DFT results

hydrogen interstitial close to the amorphous Hf0.5Zr0.5O2/amorphous SiO2 interface, on the a-Hf0.5Zr0.5O2 side, 0.1 Å from interface 1, bonds: 1 O at charge +1, 1 Hf at charge -1 by DFT-HSE06 (remark: one site in one model; a metastable level; includes a wider rearrangement of the stack; not converged with the cell's size; this method missed its lab check) => transition level above valence band of amorphous Hf0.5Zr0.5O2 (0/-1) 1.78 eV, transition level below conduction band of amorphous Hf0.5Zr0.5O2 (0/-1) 3.53 eV, transition level above valence band of amorphous SiO2 (0/-1) 2.56 eV, transition level below conduction band of amorphous SiO2 (0/-1) 4.92 eV